{"formula": "Bi7Ir3O18", "sg": "Cm", "xc": "DFT-r2SCAN", "d ln M/d ln V": 1.00, "bulk modulus B [GPa]": 83.9}
{"formula": "Pt6TiV", "sg": "P4/mmm", "xc": "DFT-r2SCAN", "d ln M/d ln V": 0.82, "bulk modulus B [GPa]": 253}
{"formula": "Sr3LaV4O12", "sg": "I4/m", "xc": "r²SCAN+U", "d ln M/d ln V": 0.61, "bulk modulus B [GPa]": 186}
{"formula": "GdCu3Mn4O12", "sg": "Im-3", "xc": "r²SCAN+U", "d ln M/d ln V": 0.54, "bulk modulus B [GPa]": 218}
{"formula": "O7Pt2Sr2", "sg": "Fd-3m", "xc": "DFT-r2SCAN", "d ln M/d ln V": 0.07, "bulk modulus B [GPa]": 157}
{"formula": "Ag2CrFSe2", "sg": "Pmmn", "xc": "DFT-r2SCAN", "d ln M/d ln V": 0.45, "bulk modulus B [GPa]": 72.5}
{"formula": "LaO6Rh2Sr", "sg": "Pmn2_1", "xc": "DFT-r2SCAN", "d ln M/d ln V": 0.15, "bulk modulus B [GPa]": 184}
{"formula": "CrGeOP", "sg": "P4/nmm", "xc": "DFT-r2SCAN", "d ln M/d ln V": 0.27, "bulk modulus B [GPa]": 48.3}
{"formula": "BaSr12", "sg": "I4/m", "xc": "DFT-r2SCAN", "d ln M/d ln V": -0.03, "bulk modulus B [GPa]": 11.7}
{"formula": "NiPd2", "sg": "Immm", "xc": "DFT-r2SCAN", "d ln M/d ln V": 0.21, "bulk modulus B [GPa]": 185}
{"formula": "La2Ge", "sg": "P-62m", "xc": "DFT-r2SCAN", "d ln M/d ln V": 0.66, "bulk modulus B [GPa]": 48.0}
{"formula": "Ti5Zn", "sg": "Cmmm", "xc": "DFT-r2SCAN", "d ln M/d ln V": 1.63, "bulk modulus B [GPa]": 108}
{"formula": "Sc6CrRu5", "sg": "Cmmm", "xc": "DFT-r2SCAN", "d ln M/d ln V": 0.79, "bulk modulus B [GPa]": 135}
{"formula": "Co5Sc", "sg": "P6/mmm", "xc": "DFT-r2SCAN", "d ln M/d ln V": 0.65, "bulk modulus B [GPa]": 162}
{"formula": "Co2InNb2", "sg": "P4/mbm", "xc": "DFT-r2SCAN", "d ln M/d ln V": 2.46, "bulk modulus B [GPa]": 172}
{"formula": "CaGdO2", "sg": "R-3m", "xc": "DFT-r2SCAN", "d ln M/d ln V": 0.06, "bulk modulus B [GPa]": 134}